- GaSb (F-43m) at a substitutional Sn doping level of 5.5×10²⁰ cm⁻³ (Ga-site dopant fraction x = 3.12%), periodic array of neutral dopants, at the undoped r2SCAN+rVV10 lattice, no spin-orbit coupling: r2SCAN meta-GGA (remark: the same calculation in HSE06 missed its lab check; the sampled k-points may miss some valleys) Fermi level above the valence band edge 1.014 eV, rise of the absorption edge 0.556 eV, optical effective mass of the electrons 0.173 m_e, unscreened plasma energy 2.09 eV
- Zn2SnO4 (P4122) with Si on 3.12% of the Zn sites (7.7×10²⁰ cm⁻³), periodic array of neutral dopants, site beside 4 O, at the undoped r2SCAN lattice, site symmetry 2, no spin-orbit coupling: LAK on r²SCAN geometries (remark: the same calculation in HSE06 missed its lab check; another form is close in energy, and other methods may prefer it) Fermi level above the valence band edge 3.521 eV, rise of the absorption edge 1.249 eV, optical effective mass of the electrons 0.472 m_e, unscreened plasma energy 2.12 eV
- scandium-doped R3m InGaZnO4 with a dopant concentration of 1.4×10²¹ cm⁻³ (11.1% of the zinc sites), crystal with Ga and Zn in separate layers, periodic array of neutral dopants, at the undoped r2SCAN lattice, no spin-orbit coupling: LAK on r²SCAN geometries (remark: the same calculation in HSE06 missed its lab check) Fermi level above the valence band edge 3.450 eV, rise of the absorption edge 1.483 eV, optical effective mass of the electrons 0.472 m_e, unscreened plasma energy 2.00 eV
- MgZnO2 (Pmc21) with Ce on 3.12% of the Zn sites (6.6×10²⁰ cm⁻³), ordered alloy, periodic array of neutral dopants, at the undoped r2SCAN lattice, no spin-orbit coupling: LAK on r²SCAN geometries (remark: the same calculation in HSE06 missed its lab check) Fermi level above the valence band edge 3.597 eV, rise of the absorption edge 0.747 eV, optical effective mass of the electrons 0.461 m_e, unscreened plasma energy 1.41 eV